First-principles data

Crystal, Space group, Case, Functional, Remark, Result
N dangling bond (backed by two Si) near the interface of nitrided SiO2 on Si0.75Ge0.25(110) strained to Si, -, "0.3 Å into the amorphous SiO2 from interface 2, total charge +1, reaction: N-H → bare N + H in a nearby bond", r²SCAN, "one path at one site in one model; the atom ends bonded to another, not bare; the bonds that change differ from those named; a carrier stays in the bands, so the reacting atoms have another charge; only H's modes are counted; not checked against measurements", "ΔE_ZPE‡ (forward, H) -0.171 eV; zero-point vibrational energy (ZPVE) correction to the forward barrier height, deuterium case -0.121 eV; ΔE_ZPE,rev (H) -0.081 eV; ZPVE correction to the reverse reaction barrier with D -0.057 eV; ZPE correction to the reaction energy (H) -0.090 eV; ΔE_ZPE (reaction, D) -0.063 eV"
InGaZnO₄ quenched into the amorphous state at 270 K ps⁻¹, -, "Ga atom (bonded to 4 O; 3.46 Å from the defect) at an O vacancy holding one H (charge -1; as H on metal; the missing O was bonded to 2 In and 1 Ga; nearest metals Ga at 1.6 Å, In at 2.1 Å, In at 2.7 Å, Ga at 3.5 Å and Ga at 3.6 Å)", HSE06 on r2SCAN geometries, "such values missed their lab check; a learned potential made the glass; it may ionize in a larger cell; metals trap two of the electrons, and in HSE06 such forms are almost never as stable as charge +1", ⁷¹Ga quadrupolar coupling constant C_Q 13.2 MHz
HfSiO₄ (amorphous), -, "reaction Si-O + H2 → Si-H + H-O of one molecule with one Si-O bond, at the bond with the lowest-energy activated complex found", PBE0-D3(BJ) on r2SCAN+rVV10 geometries, "barely checked against measurements; a learned potential made the glass; probably about 0.2 eV too low, to judge by coupled cluster on molecules; the search is unsure in glasses with a metal; the attacked bond doesn't fully break", transition-state energy above the molecule's lowest state beside the bond 1.27 eV
rutile TiO2 with 2 Al for Ti and 1 O vacancy in 8 formula units, -, "lowest arrangement found, (001) film at +2% biaxial strain, space group Cm, the ideal rutile cell's axes a ≤ b, single domain at 0 K and fixed strain", r2SCAN+rVV10 with PBEsol's Born charges and ε∞, this method missed its lab check; undoped rutile TiO2 comes out much too soft, lowest principal static dielectric constant 23.9; second-largest eigenvalue of the total (electronic + ionic) dielectric tensor 32.4; static dielectric constant κ along the highest-permittivity principal axis 74.6
"SiH₂Cl₂/δ-Ni₂Si(100) (Ni-terminated, axes b < a < c)", -, -, detailed balance with unit sticking on rev-vdW-DF2, this method missed its lab check on binding energies, log10 of the rate constant for desorption in s⁻¹ at 200 °C -2.7; log10 of the rate constant for desorption in s⁻¹ at 300 °C 0.7; log10 of the rate constant for desorption in s⁻¹ at 400 °C 3.0
MgO, Fm-3m, "C on O's site, charge 0, spin 1, about D3d symmetry, nucleus: C with 6 Mg at 2.18 Å, part of the defect and with the most spin", PBEsol on HSE06 geometries, -, isotropic ¹³C hyperfine coupling constant 21.5 MHz; ¹³C anisotropic hyperfine parameter b (A∥ = a + 2b) -31.2 MHz; local spin population from Voronoi analysis 1.363 electrons
gaseous CrO2I2, -, name: diiododioxochromium, B2GP-PLYP-D3(BJ)//ωB97X-D3(BJ), not checked against measurements; the double hybrid and the other functionals disagree, vertical ionisation energy (VIE) 11.09 eV
amorphous In-Ga-Zn oxide (In:Ga:Zn = 1:3:6), -, "Zn atom (bonded to 4 O at 1.92 to 2.11 Å), defect-free, quenched sample 1", r2SCAN with semicore states, such values missed their lab check; a learned potential made the glass, ⁶⁷Zn NQCC (C_Q) 23.5 MHz
tetragonal TaSiAs, No. 129, r2SCAN-relaxed structure, LAK + Boltzmann transport with a constant mean free path, the same calculation in r2SCAN missed its lab check; the mean Hall coefficient's sign depends on the scattering that is assumed, "ordinary low-field Hall coefficient RH for B ∥ a at 295 K (negative for electrons) 0.394 ×10⁻¹⁰ m³/C; weak-field ordinary Hall constant at 295 K for a c-axis field (positive if hole-like) 9.55 ×10⁻¹⁰ m³/C; ordinary ⟨RH⟩ (295 K, B → 0, orientation average) 3.45 ×10⁻¹⁰ m³/C"
"transfer of a cyclo[CCHCHCHCH] ligand from Ni(cyclo[CCHCHCHCH])(NO)* to the Si-terminated NiSi₂(111) surface, leaving Ni(NO)*", -, -, rev-vdW-DF2, -, "Ni-C bond length in the transition state (breaking bond) 2.86 Å; magnitude of the imaginary vibrational wavenumber at the saddle point, slab kept rigid 56 cm^-1; Bader charge on the adsorbate in the transition state (net) -0.95 e; zero-point vibrational energy correction to the forward reaction barrier -0.06 eV"
gaseous CaCl2, -, name: calcium dichloride, CCSD(T)//ωB97X-D3(BJ), not checked against measurements, vertical ionisation energy (VIE) 10.99 eV; first adiabatic ionization energy 9.85 eV; vertical electron affinity (VEA) 0.82 eV; adiabatic EA 1.06 eV; vertical detachment energy (VDE) of the anion 1.33 eV
c-Si, -, "substitutional vanadium impurity, charge 0, spin 1/2, about D2d symmetry, nucleus: Si with 4 Si at 2.35 to 2.36 Å, 5.98 Å from the atom with the most spin, mean of 8 alike", HSE, the ground state is unsure; sensitive to the k-mesh; the isotropic part lacks core polarization, ²⁹Si isotropic hyperfine coupling constant 5.23 MHz; axial component b of the ²⁹Si hyperfine tensor (A∥ = a + 2b) 1.01 MHz
(0001) face of ruthenium with 25% of its hcp hollows filled by oxygen in a 2×2 superstructure, -, "Mo atom (in Cl4Mo; bonded to 4 Cl, and to 3 Ru of the surface) of reacted MoCl5 (split into Cl4Mo (on Ru) and Cl (on Ru)), at a coverage of 0.99/nm²", PBEsol ΔSCF on r2SCAN+rVV10 geometries, "its lab check passed, but had no case like this; its calibration, in a metal, may not carry over; other products may be lower; less sure for a transition metal in a compound", BE(Mo 3d5/2) relative to the Fermi edge with single-line experimental calibration 228.50 eV
PtF₆(a) + H(a) → PtF₅(a) + HF(a) step at the silicon-terminated (011) plane of PtSi (indexed with b < a < c), -, -, harmonic transition-state theory on r2SCAN+rVV10//rev-vdW-DF2, "the same calculation in rev-vdW-DF2 missed its lab check on barriers; the path may rise further; only an estimate, as no saddle converged; further bonds break past the saddle", "log10(kf/s⁻¹) at 200 °C, per site at unit coverages 0.4; log10(kf/s⁻¹) at 300 °C, per site at unit coverages 2.6; log10(kf/s⁻¹) at 400 °C, per site at unit coverages 4.2; log10 of the site-normalized backward rate constant in s⁻¹ at unit coverages, 300 °C 0.1"
quartz-type GeO₂, -, "N_O center, charge +1, spin 1, about C1 symmetry, nucleus: N with 2 Ge at 1.93 to 1.95 Å, part of the defect and with the most spin", HSE, "a lower, rearranged state exists", ¹⁴N HFC principal value Aii (lowest in magnitude) -13.7 MHz; intermediate-magnitude principal value of the ¹⁴N hyperfine tensor 51.7 MHz; principal ¹⁴N hyperfine coupling constant of largest magnitude 54.0 MHz; core contribution to A_iso(¹⁴N) -44.9 MHz
"Si dangling bond with mixed back-bonding (two O, one Si) near SiO₂-covered Si(001), model 2", -, "0.9 Å into the amorphous SiO2 from interface 1, total charge +1, reaction: Si-H + H on an anion → bare Si + H2", HISS, one path at one site in one model; the bonds that change differ from those named; the reactants have a lower arrangement; the same calculation in HSE06 missed its lab check, forward activation energy 0.40 eV
"stack of α-In2Se3-type Ga2Se3 (fourfold side up), α-In2Se3-type Ga2Se3 (fourfold side down) and α-In2Se3-type Ga2Se3 (fourfold side down) (bottom to top) in AcBbA BcCaB CaAbC stacking", -, "registry given bottom first, anions in caps", LDA, "not checked against measurements; rough, as the gap is nearly or fully closed", average electrostatic potential at the atoms of layer 2 relative to those of layer 1 (layers numbered from the bottom) 85.7 mV; average electrostatic potential at the atoms of layer 3 relative to those of layer 2 (layers numbered from the bottom) -896.0 mV
tetragonal Zr₂Cd, No. 139, r2SCAN-relaxed structure, r²SCAN, -, Fermi velocity averaged over the Fermi surface 4.58 ×10⁵ m/s
AlF2I adsorbed on Al-terminated Al3Ti(110), -, -, detailed balance with unit sticking on r2SCAN+rVV10//rev-vdW-DF2, the same calculation in rev-vdW-DF2 missed its lab check on binding energies, log10 of the rate constant for desorption in s⁻¹ at 200 °C -8.4; log10 of the rate constant for desorption in s⁻¹ at 300 °C -3.9; log10 of the rate constant for desorption in s⁻¹ at 400 °C -0.8
a-Ga₂O₃, -, "O atom (neighbours Ga at 1.93 Å (which has 5 O), Ga at 1.97 Å (4 O), Ga at 1.99 Å (5 O); 2.79 Å from the defect) at an O vacancy (charge +1; the missing O was bonded to 3 Ga; nearest metals Ga at 1.7 Å, Ga at 1.9 Å, Ga at 2.5 Å, Ga at 3.0 Å and Ga at 3.5 Å)", LAK on r2SCAN geometries, not checked against measurements; a learned potential made the glass; this form is never the stable one in HSE06, ¹⁷O isotropic hfcc -49.4 MHz; principal value of A(¹⁷O) with the smallest magnitude -39.1 MHz; principal ¹⁷O HFCC (middle in magnitude) -39.3 MHz; principal ¹⁷O hyperfine coupling constant of largest magnitude -69.8 MHz
rock-salt Al₀.₈₃Sc₀.₁₇N doped with 16.7 at.% Gd (cation basis), -, "fully relaxed, single Al₃₂Sc₈Gd₈N₄₈ SQS", GGA-PBEsol, not checked against measurements, unit-cell dimension a 4.330 Å
gaseous MoO(NMe2)⁻, -, "triplet, anion of: (dimethylamido)oxomolybdenum", B2GP-PLYP-D3(BJ)//ωB97X-D3(BJ), spin-contaminated, ΔEel(triplet → quintet) 0.31 eV
bare W(110), -, "tricarbonyl(trimethylenemethane)ruthenium adsorbed on a full inhibitor layer of aniline (bound by aniline → C6H6N* + ½ H2; 2.0 per nm²), less one molecule per cell,, 1.48 nm² cell", r2SCAN+rVV10, the adsorbed molecule has taken so much charge that it has all but reacted, "shortest ruthenium–tungsten distance, from the molecule to the surface 2.75 Å; shortest carbon–tungsten distance, from the molecule to the surface 2.10 Å; z-position of the precursor Ru relative to the top heavy atom of the undisturbed layer -0.2 Å; Bader net charge of the adsorbate -3.14 e"
α-cristobalite SiO₂(101) surface with 4.9 single silanols/nm², -, "etch step (*NH)SiF3 + H2O(g) → *NH2 + SiF3(OH)(g) (H2O breaking the last Si-N back bond), 1.63 nm² surface cell", HSE06-D3(BJ)//r2SCAN+rVV10, -, "calculated HOMO–LUMO gap of the thin slab before the step, including surface states 7.10 eV; highest occupied level of the slab relative to the vacuum level before reaction -8.65 eV; energy of the lowest unoccupied state of the initial slab, referenced to vacuum -1.55 eV; calculated Eg (thin slab with surface states, after the step, any gaseous product desorbed) 6.16 eV; vacuum-aligned highest occupied level of the product slab, free of gaseous products -7.46 eV; lowest unoccupied eigenvalue of the reacted slab, referenced to the vacuum level, with no gas-phase products present -1.30 eV"
antipolar o-HfO₂ (Pbca) containing 6.25% Gd and 3.12% Ti on a cation basis plus compensating V_O on 1.56% of the O sublattice, -, "fully relaxed, single Hf₂₉Gd₂TiO₆₃ SQS", r²SCAN, not checked against measurements, ΔE relative to the polar Pca2_1 phase -13.6 meV per formula unit
hexagonal InN, No. 186, "90° 1/3⟨1-100⟩ partial dislocation on the basal plane, Burgers vector 1/3⟨1-100⟩, line along ⟨11-20⟩, glide plane (0001), core structure: glide set, with the double-period reconstruction, dipole array with cores 17 Å apart", r²SCAN, "not checked against measurements; the cell has little or no gap, so it may not be converged; depends a little on where the elastic correction puts the line", "average dislocation core energy of the In-core and N-core dislocations, core cutoff radius b 0.483 eV/Å"
amorphous In-Ga-Zn oxide (In:Ga:Zn = 5:1:3), -, "In atom (bonded to 4 O; to 6 O without the defect; 2.77 Å from the defect) at an O vacancy (charge +2; the missing O was bonded to 3 In and 1 Zn; nearest metals Zn at 2.1 Å, In at 2.5 Å, In at 2.8 Å, In at 2.9 Å and Zn at 3.2 Å)", r²SCAN, "such values missed their lab check, which had only other elements; a learned potential made the glass; includes a lasting rearrangement of the glass", QCC C_Q for In-115 -293 MHz; quadrupolar asymmetry 0.25
the gas-phase dissociative electron attachment e⁻ + MoO2Cl2(OMe2) → MoO2Cl(OMe2) + Cl⁻, -, -, PBE0-D3(BJ)//ωB97X-D3(BJ), not checked against measurements, reaction threshold energy from thermochemistry at 0 K -0.03 eV
cubic BN, -, "Oᵢ center, charge state 0, 1×10²⁰ defects per cm³", PBEsol (partly with r2SCAN force constants) + T-matrix and Boltzmann transport, "the same calculation in r2SCAN missed its lab check; from a small supercell, whose images affect the defect strongly", lattice thermal conductivity reduction at 300 K 51 %; Δ(1/κ) at 300 K 1.2 m K/kW
layer of atomic F on the Ir(111) surface, -, fluorine coverage 10.3 nm⁻², r2SCAN+rVV10 on rescaled rev-vdW-DF2 geometries, the same calculation in rev-vdW-DF2 missed its lab check on pure metals, "mean adsorption energy per F atom (F taken from gaseous HF minus ½ H2, negative if exothermic) 0.22 eV"
polar orthorhombic (Pca21) HfO2 with Y on 12.5% of the cation sites and F on 6.25% of the anion sites, -, "stress-free, one quasi-random Hf28Y4O60F4 cell, uniform polarization reversal through the tetragonal structure", GGA-PBEsol, not checked against measurements, activation barrier for ferroelectric switching 78.0 meV per formula unit; energy difference between the reversed and initial states at fixed dopant positions 25.8 meV per formula unit; Psp (half the switching charge along c) 48.2 μC/cm²
gas-phase reaction Hf(OiPr)4 → Hf(OH)(OiPr)3 + propene, -, -, transition-state theory on ωB97M(2)//PBE0-D3(BJ), not checked against measurements, decadic logarithm of k∞ in s⁻¹ at a temperature of 200 °C -16.0; decadic logarithm of k∞ in s⁻¹ at a temperature of 300 °C -10.8; decadic logarithm of k∞ in s⁻¹ at a temperature of 400 °C -7.0